DFT results

- trigonal yttrium copper telluride YCuTe<sub>2</sub> [P3m1]: r2SCAN E<sub>form</sub> -1.1 eV per atom
- CaLa2GeO [P4/mmm]: r2SCAN+rVV10 E<sub>form</sub> -1.6 eV per atom
- hexagonal Ti<sub>2</sub>WCu<sub>6</sub> intermetallic [P6/mmm]: optB88-vdW (remark: doubtful: it includes the strain energy of another functional's geometry) E<sub>form</sub> 0.0 eV per atom
- triclinic indium aluminum gallium telluride In<sub>2</sub>AlGaTe<sub>4</sub> [P1]: PET-OMat-S (machine-learned potential) E<sub>form</sub> -0.3 eV per atom
- tetragonal molybdenum ruthenium silicide MoRu<sub>2</sub>Si [P4/mmm]: WC (remark: doubtful: it includes the strain energy of another functional's geometry) E<sub>form</sub> -0.4 eV per atom
- BaSrGe4P4 [P2/m]: SCAN+rVV10 E<sub>form</sub> -0.4 eV per atom
- PtLi2Cu4 [I4/mmm]: PBEsol E<sub>form</sub> -0.1 eV per atom
- CaPtSi3 [I4mm]: optB86b-vdW E<sub>form</sub> -0.7 eV per atom
- cubic V<sub>6</sub>AlGa intermetallic [Pm-3]: r2SCAN E<sub>form</sub> -0.2 eV per atom
- rhombohedral HgZnSeTe [R3m]: r2SCAN E<sub>form</sub> -0.4 eV per atom
- trigonal HfSnSSe<sub>3</sub> [P3m1]: rev-vdW-DF2 E<sub>form</sub> -0.9 eV per atom
- monoclinic Ti<sub>3</sub>Mo<sub>5</sub> intermetallic [C2]: PET-OMAD-S (machine-learned potential) E<sub>form</sub> -0.2 eV per atom